Simulation summary

Ta2NbMo2S10 (Cm), sheet, 1 layer | r2SCAN | density of states N(E) averaged over approximately EF ± 0.2 eV: 0.369 states/eV per atom
TiCoGa2, film with its surfaces parallel to the (001) planes, about 9 Å thick (on the ordered crystal's own axes), with In for the outermost Ga | rMS-RPBEl | density of states N(E) averaged over approximately EF ± 0.2 eV: 0.437 states/eV per atom
Y2Mo2Ge2C, film with its surfaces parallel to the (100) planes, about 9 Å thick (on the ordered crystal's own axes), with W for the outermost Mo | LDA | density of states N(E) averaged over approximately EF ± 0.2 eV: 0.561 states/eV per atom
WMo2Cr (P4mm), (110) surface, 8.7 Å film | r²SCAN+rVV10 | density of states N(E) averaged over approximately EF ± 0.2 eV: 0.804 states/eV per atom